Calculated properties

## amorphous Ta0.4Zr0.36Hf0.24O2.2
DFT-r2SCAN results
remark: a learned potential made the glass
εs: 20.3

## amorphous Se0.52Ge0.21Te0.21Si0.06
r2SCAN with HSE06's shift results
remark: a learned potential made the glass
RI at 1550 nm: 2.686

## amorphous Ge48Si16S36
r2SCAN with HSE06's shift results
remark: a learned potential made the glass
RI at 1550 nm: 3.668

## amorphous Se0.55S0.18Ge0.16Te0.11
r2SCAN+rVV10 results
remark: a learned potential made the glass
mass density: 4.064 g/cc
Young's modulus (Y): 14.0 GPa
average number of nearest neighbors per atom: 2.33
bond length averaged over all bonds: 2.369 Å
formation energy: -0.0616 eV per atom